Computed values

Ag1 Cd1 Cu1 S4 Si1 (I-4, No. 82) was studied in r²SCAN, where its lowest optical phonon at the zone centre (negative if imaginary) equals 45.72 cm⁻¹, its mean lattice thermal conductivity at 300 K equals 1.623 W/(m K), its lattice thermal conductivity across the c axis at 300 K equals 1.750 W/(m K), its lattice thermal conductivity along the c axis at 300 K equals 1.369 W/(m K) and its mean lattice thermal conductivity at 300 K with a single isotope of each element equals 1.629 W/(m K).

Y2PdAg (P4/mmm) (-1% biaxial strain in the (110) plane) was studied in r²SCAN, where its lowest optical phonon at the zone centre (negative if imaginary) equals 79.71 cm⁻¹.

O6 Pt1 Sr1 Te1 (P312, No. 149) (under biaxial strain of -1.5% in the (0001) plane) was studied in r²SCAN, where its lowest optical phonon at the zone centre (negative if imaginary) equals 125.7 cm⁻¹, its mean electronic relative permittivity equals 3.986, its long-wavelength refractive index (mean over directions) equals 1.996 and its birefringence (extraordinary less ordinary index) equals -0.360.

Sn7Si (R3m) (+1.5% biaxial strain in the (11-20) plane, other dimensions held) was studied in PBEsol, where its lowest optical phonon at the zone centre (negative if imaginary) equals 29.58 cm⁻¹.

Within PBEsol, Ca1 Ni4 O8 (R-3m, No. 166) (-0.5% uniaxial strain parallel to [0001]) is found to have a lowest optical phonon at the zone centre (negative if imaginary) of 139.2 cm⁻¹.

Al1 Y1 (Cmcm, No. 63) was studied in HSE06 (remark: doubtful: it relaxed to a cell whose proportions differ from the given one's by over 8%), where its lowest optical phonon at the zone centre (negative if imaginary) equals 125.5 cm⁻¹.

gamma''-NbNi3 (I4/mmm) was studied in PBEsol, where its lowest optical phonon at the zone centre (negative if imaginary) equals 182.4 cm⁻¹.

Ti3Zn2Ga (P4/mmm) (-0.75% biaxial strain in the (001) plane) was studied in HISS, where its lowest optical phonon at the zone centre (negative if imaginary) equals 104.6 cm⁻¹.

Pb2 S1 Se2 Sn1 (Imm2, No. 44) was studied in SevenNet-l3i5 (machine-learned potential), where its lowest optical phonon at the zone centre (negative if imaginary) equals -45.99 cm⁻¹.

Cd1 S2 Sn1 (P3m1, No. 156) was studied in PBEsol, where its lowest optical phonon at the zone centre (negative if imaginary) equals 48.05 cm⁻¹.

ordered PtSe1.2Te0.8 (P3m1, No. 156) (+2.25% strain along the [11-20] axis, no transverse cell relaxation) was studied in rVV10, where its lowest optical phonon at the zone centre (negative if imaginary) equals 18.03 cm⁻¹.

Within PBEsol, wurtzite beryllium sulfide (under biaxial strain of -1.5% in the (11-20) plane) is found to have a lowest optical phonon at the zone centre (negative if imaginary) of 153.3 cm⁻¹.